Simulation summary

We ran optB88-vdW on a neutral Ti vacancy (site 2 of 2) in Ti4InC2Sb (P-6m2) (32-atom cell) and found that its DOS within ~0.4 eV of E<sub>F</sub> is 0.566 states/eV per atom.